Calculated properties

* monoclinic SrLa(BO3)2 [C2/c, #15]: r²SCAN La quadrupolar coupling constant CQ (absolute value) 49.0 MHz, highest La NQR frequency 10.2 MHz, B-site Vzz 2.67 ×10²¹ V/m², electric field gradient asymmetry η at the boron nucleus 0.04, B quadrupolar coupling constant CQ (absolute value) 2.62 MHz, highest B NQR frequency 1.31 MHz
* monoclinic Ca3Ga2P4 [C2/c, #15]: HSE06 computed bandgap 1.68 eV
* monoclinic BaSb2S4 [P2_1/c, #14]: r2SCAN with spin–orbit coupling magnitude of the valence-band spin splitting 0.00 meV, linear-in-k valence-band spin-splitting parameter 0.00 eV Å, CB spin splitting 0.00 meV, CB spin-splitting coefficient α 0.00 eV Å
* trigonal BaAgAlF6 [P312, #149]: r²SCAN electron DOS effective mass 0.63 m0, CB effective density of states at room temperature 1.2e+19 per cm³, spacing of the two lowest CBs 2.67 eV, effective mass of holes 41 m0, density of states effective mass of holes 34 m0, VB effective density of states at room temperature 5e+21 per cm³
* trigonal BaCaPd2Ga2 [P-3m1, #164]: r²SCAN Ba-site Vzz -12.7 ×10²¹ V/m², electric field gradient asymmetry η at the barium nucleus 0.00, Ba quadrupolar coupling constant CQ (absolute value) 72.3 MHz, highest Ba NQR frequency 36.1 MHz, Ca-site Vzz -0.35 ×10²¹ V/m², electric field gradient asymmetry η at the calcium nucleus 0.00
* cubic MgAuSb [F-43m, #216]: r²SCAN elastic constant C11 103 GPa, elastic constant C12 67.6 GPa, elastic constant C44 39.0 GPa
* monoclinic Rb2Tl2SnBr6 [C2/m, #12]: r2SCAN+rVV10 computed Eg^dir (with SOC) 2.56 eV
* monoclinic MgTi6S12 [C2/m, #12]: HSE06 computed bandgap 0.00 eV
* ZnSc2S4 [Pnma]: r²SCAN elastic constant C44 38.7 GPa, elastic constant C55 39.3 GPa, elastic constant C66 36.1 GPa
* monoclinic Sc2Al3Ge2 [C2/m, #12]: r²SCAN elastic constant C44 79.5 GPa, elastic constant C55 62.9 GPa, elastic constant C66 63.9 GPa, elastic constant C15 0.9 GPa, elastic constant C25 6.9 GPa, elastic constant C35 6.5 GPa
* monoclinic TlCuOsCl6 [C2, #5]: r2SCAN+rVV10 effective electron mass at 19° to the ab-plane normal 4.8 m0, electron mass 19° off the a-axis 7.3 m0, electron effective mass along b 9.0 m0
* monoclinic BSeF [P2_1/m, #11]: r2SCAN+rVV10 mean atomic volume 16.6 Å3/atom
* rhombohedral BaZnCr2O8 [R-3, #148]: r²SCAN number of electrons in occupied 5p states per Ba atom 5.9, band center ε_5p − E_VBM of occupied Ba states -10.36 eV, number of electrons in occupied 3d states per Zn atom 9.9, band center ε_3d − E_VBM of occupied Zn states -3.91 eV, number of electrons in occupied 3d states per Cr atom 3.9, band center ε_3d − E_VBM of occupied Cr states -3.63 eV
* Y2Cu3In5 [Ibam]: r²SCAN average QTAIM atomic volume of Y 18.1 Å3, average QTAIM atomic volume of Cu 18.2 Å3, average QTAIM atomic volume of In 24.2 Å3
* Ir2CrGe [I4/mmm]: r²SCAN plasma energy ħω_p 2.67 eV, rms band velocity at the Fermi level 3.63 ×10⁵ m/s, ρ0 × λ 27.2 ×10⁻¹⁶ Ω m², smallest principal plasma frequency 2.48 eV, ħω_p (max) 3.02 eV, resistivity scaling figure of merit ρλ for the best axis 22.6 ×10⁻¹⁶ Ω m²
* cubic CsMgAsO4·6H2O [F-43m, #216]: r²SCAN As-site Vzz 0.00 ×10²¹ V/m²
* Li3CeTh2Te6 [C2/m]: r2SCAN+rVV10 number of electrons in occupied 5d states per Ce atom 2.0, number of electrons in occupied 4f states per Ce atom 1.3, barycentre of the filled part of the Ce 4f band referenced to the Fermi energy -0.73 eV, number of electrons in occupied 6d states per Th atom 2.7, number of electrons in occupied 5f states per Th atom 0.5, barycentre of the filled part of the Th 5f band referenced to the Fermi energy -2.66 eV
* hexagonal GdRh3B2 [P6/mmm, #191], 155Gd Mössbauer effect: r²SCAN Gd IS (vs. SmPd3 source) 0.33 mm/s, electric quadrupole interaction parameter eQV_zz for gadolinium 10.58 mm/s, Gd-site Vzz 24.0 ×10²¹ V/m², electric field gradient asymmetry η at the gadolinium nucleus 0.00
* tetragonal YAsTe [P4/nmm, #129]: r2SCAN+rVV10 heat of formation -1.34 eV atom⁻¹
* NaCa2MnCl8 [P2/m]: r2SCAN+U+rVV10 shifted to the HSE06 gap computed E_onset − Eg 0.14 eV, energy at which direct absorption first reaches 10 per micrometre 4.59 eV, 589 nm absorption coefficient due to k-conserving transitions 0.00 per μm, ideal solar cell efficiency η (thickness L = 0.5 μm, direct absorption) 15.8 %
* CaAgScS3 [P21/m]: r²SCAN electron mass 4° off the a-axis 0.43 m0, electron effective mass along b 0.44 m0, effective electron mass at 4° to the ab-plane normal 2.4 m0
* monoclinic ferrous orthotitanate [C2/c, #15]: r2SCAN+U bulk modulus B 164 GPa; vs lab value: Fe2TiO4 (spinel, Fd-3m): bulk modulus = 121 GPa
* Hf4Mn7Ge6 [Im-3m]: r²SCAN Hf spin moment magnitude (with SOC) 0.21 μB, net spin magnetisation including spin-orbit coupling 12.97 μB per formula unit
* Sr4Au9Al13 [P-6m2]: r²SCAN width of the hyperbolic frequency range 0.00 eV, mean interband ε″ (800–2500 nm) 51